{"formula": "SnAlNi2Co2", "sg": "Pmc21, No. 26", "xc": "DFT-PBEsol", "E_form [eV atom⁻¹]": -0.21}